Calculated properties

PBEsol (partly with r2SCAN force constants) + T-matrix and Boltzmann transport run on alpha-Ga2O3 (R-3c), interstitial Al, charge +3, no free-carrier scattering, 1e20 defects/cm³, 300 K, relaxation-time approximation (remark: the same calculation in r2SCAN missed its lab check on dopants that give free carriers; the defect's scattering is probably a little low) finished: frequency up to which the spectral thermal conductivity integrates to 50% of κ_lat = 2.1 THz, Λph at 50% cumulative κph = 61 nm
HSE06 (partly with r2SCAN force constants) + T-matrix and Boltzmann transport run on bixbyite In₂O₃, Li-on-In substitution, In site of C2 symmetry, q = +1, 1 unpaired e⁻, no free-carrier scattering, nd = 1×10²⁰ cm⁻³, T = 300 K, RTA (remark: the same calculation in r2SCAN missed its lab check on dopants that give free carriers; the defect's scattering is probably a little low; leaves out scattering by the defect's spin or reorientation; rough, as an atom is too loosely held to be harmonic) finished: frequency up to which the spectral thermal conductivity integrates to 50% of κ_lat = 1.2 THz, Λph at 50% cumulative κph = 160 nm
PBEsol (partly with r2SCAN force constants) + T-matrix and Boltzmann transport run on zinc-blende GaAs (F-43m), Cr on Ga's site, neutral, 3 unpaired electrons, 1e20 defects/cm³, 300 K, relaxation-time approximation (remark: the same calculation in r2SCAN missed its lab check; leaves out scattering by the defect's spin or reorientation; rough, as its electronic state depends on the k-points) finished: frequency up to which the spectral thermal conductivity integrates to 50% of κ_lat = 2.3 THz, Λph at 50% cumulative κph = 57 nm
r2SCAN + T-matrix and Boltzmann transport run on diamond (C), Re at a substitutional site, 300 K, defect conc. 1E20/cm3, q = +1, 2 unpaired e⁻, relaxation-time approx., excl. free-carrier scattering (remark: this method missed its lab check on dopants that give free carriers; leaves out scattering by the defect's spin or reorientation) finished: frequency up to which the spectral thermal conductivity integrates to 50% of κ_lat = 13 THz, Λph at 50% cumulative κph = 120 nm
HSE06 (partly with r2SCAN force constants) + T-matrix and Boltzmann transport run on cubic ZnSe, vacant Se lattice site, defects of charge +2 at 1×10²⁰ cm⁻³, 300 K, single-mode relaxation time approximation, no scattering by free electrons or holes (remark: the same calculation in r2SCAN missed its lab check on dopants that give free carriers; the defect's scattering is probably a little low; a lower structure may have been missed; this charge state may not be the stable one) finished: frequency up to which the spectral thermal conductivity integrates to 50% of κ_lat = 1.1 THz, Λph at 50% cumulative κph = 100 nm
PBEsol (partly with r2SCAN force constants) + T-matrix and Boltzmann transport run on B4 ZnO, Rh-on-Zn substitution, RTA at 300 K, 1×10^20 uncharged defects per cm³, each with 3 unpaired electrons (remark: the same calculation in r2SCAN missed its lab check; leaves out scattering by the defect's spin or reorientation) finished: frequency up to which the spectral thermal conductivity integrates to 50% of κ_lat = 2.5 THz, Λph at 50% cumulative κph = 47 nm
r2SCAN + T-matrix and Boltzmann transport run on β-Si₃N₄ (No. 176), Cd-on-Si substitution, defects of charge -2 at 1×10²⁰ cm⁻³, 300 K, single-mode relaxation time approximation, no scattering by free electrons or holes (remark: this method missed its lab check on dopants that give free carriers; the defect's scattering is probably a little low; this method makes the pure crystal's conductivity far too high) finished: frequency up to which the spectral thermal conductivity integrates to 50% of κ_lat = 4.5 THz, Λph at 50% cumulative κph = 50 nm
HSE06 (partly with r2SCAN force constants) + T-matrix and Boltzmann transport run on c-Si, Mn at a substitutional site, 300 K, defect conc. 1E20/cm3, q = +1, 2 unpaired e⁻, relaxation-time approx., excl. free-carrier scattering (remark: the same calculation in r2SCAN missed its lab check on dopants that give free carriers; leaves out scattering by the defect's spin or reorientation; from a small supercell, whose images affect the defect strongly) finished: frequency up to which the spectral thermal conductivity integrates to 50% of κ_lat = 1.4 THz, Λph at 50% cumulative κph = 1800 nm
HSE06 (partly with r2SCAN force constants) + T-matrix and Boltzmann transport run on 4H-SiC, Sc-on-C substitution, 4H, h-site C, charge +3, 2 unpaired electrons, Sc off-site, interstitial-plus-vacancy-like, no free-carrier scattering, 1×10²⁰ cm⁻³, 300 K, RTA (remark: the same calculation in r2SCAN missed its lab check on dopants that give free carriers; the defect's scattering is probably a little low; leaves out scattering by the defect's spin or reorientation; from a small supercell, whose images affect the defect strongly) finished: frequency up to which the spectral thermal conductivity integrates to 50% of κ_lat = 2.1 THz, Λph at 50% cumulative κph = 2400 nm
HSE06 (partly with r2SCAN force constants) + T-matrix and Boltzmann transport run on zinc-blende Ge₀.₅Si₀.₅ (No. 216), Pt interstitial defect, single-mode relaxation time approximation, ordered lattice, neutral defects, n_def = 1e20 cm⁻³, T = 300 K (remark: the same calculation in r2SCAN missed its lab check; may not be converged in the phonon mesh; from a small supercell, whose images affect the defect strongly; the real, disordered material conducts heat much less well; rough, as an atom is too loosely held to be harmonic) finished: frequency up to which the spectral thermal conductivity integrates to 50% of κ_lat = 1.5 THz, Λph at 50% cumulative κph = 150 nm
HSE06 (partly with r2SCAN force constants) + T-matrix and Boltzmann transport run on monoclinic ZrO2 (P21/c), C on O's site, threefold O site, charge -2, no free-carrier scattering, 1e20 defects/cm³, 300 K, relaxation-time approximation (remark: the same calculation in r2SCAN missed its lab check on dopants that give free carriers; the defect's scattering is probably a little low; the host's anharmonic force constants fit less well than usual) finished: frequency up to which the spectral thermal conductivity integrates to 50% of κ_lat = 2.8 THz, Λph at 50% cumulative κph = 22 nm
HSE06 (partly with r2SCAN force constants) + T-matrix and Boltzmann transport run on wurtzite GaN (P63mc), W on Ga's site, charge +1, 2 unpaired electrons, no free-carrier scattering, 1e20 defects/cm³, 300 K, relaxation-time approximation (remark: the same calculation in r2SCAN missed its lab check on dopants that give free carriers; the defect's scattering is probably a little low; leaves out scattering by the defect's spin or reorientation; from a small supercell, whose images affect the defect strongly) finished: frequency up to which the spectral thermal conductivity integrates to 50% of κ_lat = 2.1 THz, Λph at 50% cumulative κph = 200 nm
PBEsol (partly with r2SCAN force constants) + T-matrix and Boltzmann transport run on zinc-blende AlSb, Zn interstitial defect, charge state 0, defect concentration 1×10²⁰ cm⁻³, T = 300 K, within the RTA (remark: the same calculation in r2SCAN missed its lab check) finished: frequency up to which the spectral thermal conductivity integrates to 50% of κ_lat = 1.1 THz, Λph at 50% cumulative κph = 320 nm
r2SCAN + T-matrix and Boltzmann transport run on m-HfO₂, P interstitial defect, defects of charge +3 at 1×10²⁰ cm⁻³, 300 K, single-mode relaxation time approximation, no scattering by free electrons or holes (remark: this method missed its lab check on dopants that give free carriers; the defect's scattering is probably a little low; the host's anharmonic force constants fit less well than usual) finished: frequency up to which the spectral thermal conductivity integrates to 50% of κ_lat = 2.0 THz, Λph at 50% cumulative κph = 42 nm